At the HSE06 hybrid DFT level, the point defect N_O in rutile SnO2 [P42/mnm] (charge +1, spin 1, about Cs symmetry, nucleus: Sn with 6 O at 2.06 to 2.08 Å, 3.6 Å from the atom with the most spin) (remark: this charge is never the stable one; the isotropic part lacks core polarization) shows a Fermi contact term of the ¹¹⁹Sn hyperfine interaction of 27.4 MHz and an anisotropic part (A∥ − a)/2 of the ¹¹⁹Sn hyperfine interaction of -0.73 MHz.